{"formula": "NiSe2", "case": "sheet", "xc": "r²SCAN", "ionization potential (IP) [eV]": 5.19}